Simulation summary

Q: What does PBEsol give for SrCdBiF (space group P4/nmm) (on the lattice of SrCdSbF)?
A: The theoretical minimum direct energy gap is 0.583 eV.